First-principles data

C19H14N2 (P-1)
functional: r2SCAN+rVV10 shifted to the HSE06 gap
refractive index in the long-wavelength limit: 1.88
electronic dielectric constant: 3.54
RI at 589 nm: 1.96
Δn (long-wavelength limit): 0.546
birefringence at a wavelength of 589 nm: 0.648
Abbe's number: 13

LiMg4Os2H13 (P63/mmc)
functional: HSE06
calculated E_g^dir: 4.59 eV
calculated band gap with SOC: 4.44 eV
calculated smallest same-k valence-to-conduction gap with SOC: 4.44 eV